First-principles data

LaLuNi2Sn (Cmmm) by HSE -> calculated VBM–CBM gap 0.0 eV
C8Co3RuSc4 (I-42m) by TASK -> calculated VBM–CBM gap 0.0 eV
GeTi5 (010) (Cmmm), 19.1 Å thick film by LDA+SOC -> calculated VBM–CBM gap 0.0 eV
Au5Cu4Ga2 (001) (C2/m), 9.6 Å thick film by GGA-PBEsol -> calculated VBM–CBM gap 0.0 eV